Ca6RhAu2 in P-62m
functional: r²SCAN
imaginary part of the interband dielectric function at 0.5 eV: 55
imaginary part of the interband dielectric function at 0.75 eV: 45
imaginary part of the interband dielectric function at 1 eV: 42
imaginary part of the interband dielectric function at 1.25 eV: 25
imaginary part of the interband dielectric function at 1.5 eV: 20
imaginary part of the interband dielectric function at 2 eV: 12

HfNbGa2 in Amm2
functional: r²SCAN
imaginary part of the interband dielectric function at 0.5 eV: 23
imaginary part of the interband dielectric function at 0.75 eV: 24
imaginary part of the interband dielectric function at 1 eV: 22
imaginary part of the interband dielectric function at 1.25 eV: 24
imaginary part of the interband dielectric function at 1.5 eV: 23
imaginary part of the interband dielectric function at 2 eV: 18

TiFeCoSn in F-43m
functional: r²SCAN
imaginary part of the interband dielectric function at 0.5 eV: 26
imaginary part of the interband dielectric function at 0.75 eV: 29
imaginary part of the interband dielectric function at 1 eV: 20
imaginary part of the interband dielectric function at 1.25 eV: 19
imaginary part of the interband dielectric function at 1.5 eV: 18
imaginary part of the interband dielectric function at 2 eV: 18

ordered TiFeIrIn0.5Ga0.5 in P-4m2
functional: r²SCAN
imaginary part of the interband dielectric function at 3 eV: 21
imaginary part of the interband dielectric function at 5 eV: 12

InGa2Sn4 in Cmmm
functional: r²SCAN
imaginary part of the interband dielectric function at 0.5 eV: 151
imaginary part of the interband dielectric function at 0.75 eV: 107
imaginary part of the interband dielectric function at 1 eV: 76
imaginary part of the interband dielectric function at 1.25 eV: 54
imaginary part of the interband dielectric function at 1.5 eV: 43
imaginary part of the interband dielectric function at 2 eV: 23

Fe7PtN2 in Fm-3m
functional: r²SCAN
imaginary part of the interband dielectric function at 0.5 eV: 47
imaginary part of the interband dielectric function at 0.75 eV: 45
imaginary part of the interband dielectric function at 1 eV: 41
imaginary part of the interband dielectric function at 1.25 eV: 28
imaginary part of the interband dielectric function at 1.5 eV: 21
imaginary part of the interband dielectric function at 2 eV: 20

Ca2MgAu9Zn2 in C222
functional: r²SCAN
imaginary part of the interband dielectric function at 0.5 eV: 63
imaginary part of the interband dielectric function at 0.75 eV: 40
imaginary part of the interband dielectric function at 1 eV: 37
imaginary part of the interband dielectric function at 1.25 eV: 31
imaginary part of the interband dielectric function at 1.5 eV: 29
imaginary part of the interband dielectric function at 2 eV: 19

Ba2Pt3AuGa4 in P-4m2
functional: r²SCAN
imaginary part of the interband dielectric function at 0.5 eV: 70
imaginary part of the interband dielectric function at 0.75 eV: 56
imaginary part of the interband dielectric function at 1 eV: 35
imaginary part of the interband dielectric function at 1.25 eV: 26
imaginary part of the interband dielectric function at 1.5 eV: 26
imaginary part of the interband dielectric function at 2 eV: 14

AgPt2Te3 in P-3m1
functional: r²SCAN
imaginary part of the interband dielectric function at 0.5 eV: 22
imaginary part of the interband dielectric function at 0.75 eV: 24
imaginary part of the interband dielectric function at 1 eV: 24
imaginary part of the interband dielectric function at 1.25 eV: 20
imaginary part of the interband dielectric function at 1.5 eV: 20
imaginary part of the interband dielectric function at 2 eV: 27

VPd3 in P6_3/mmc
functional: r²SCAN
imaginary part of the interband dielectric function at 0.5 eV: 74
imaginary part of the interband dielectric function at 0.75 eV: 63
imaginary part of the interband dielectric function at 1 eV: 67
imaginary part of the interband dielectric function at 1.25 eV: 34
imaginary part of the interband dielectric function at 1.5 eV: 27
imaginary part of the interband dielectric function at 2 eV: 33

LaAg2Zn2 in I4/mmm
functional: r²SCAN
imaginary part of the interband dielectric function at 0.5 eV: 106
imaginary part of the interband dielectric function at 0.75 eV: 53
imaginary part of the interband dielectric function at 1 eV: 36
imaginary part of the interband dielectric function at 1.25 eV: 22
imaginary part of the interband dielectric function at 1.5 eV: 17
imaginary part of the interband dielectric function at 2 eV: 12

SrIr4B4 in P4_2/n
functional: r²SCAN
imaginary part of the interband dielectric function at 0.5 eV: 15
imaginary part of the interband dielectric function at 0.75 eV: 11
imaginary part of the interband dielectric function at 1 eV: 21
imaginary part of the interband dielectric function at 1.25 eV: 21
imaginary part of the interband dielectric function at 1.5 eV: 18
imaginary part of the interband dielectric function at 2 eV: 17